Calculated properties

alpha-Ga₂O₃, Mg interstitial, net charge +2 e | r²SCAN | d_Mg–O (6 nearest O) 2.00 Å | harmonic magnesium–oxygen stretch constant for the 6 closest oxygen atoms 4.4 eV/Å² | d_Mg–Ga (2 nearest Ga) 2.36 Å | harmonic magnesium–gallium stretch constant for the 2 closest gallium atoms 9.0 eV/Å²
m-HfO₂, Hf-site Mg, +1 charge state with 1 unpaired e⁻ | HSE06 | d(Mg–O) for the 4th nearest O atom 2.07 Å | bond-stretching force constant k between Mg and its 4th closest O atom 1.9 eV/Å² | d(Mg–O) for the 5th nearest O atom 2.17 Å | bond-stretching force constant k between Mg and its 5th closest O atom 0.0 eV/Å² | d(Mg–O) for the 6th nearest O atom 2.22 Å | bond-stretching force constant k between Mg and its 6th closest O atom -0.7 eV/Å²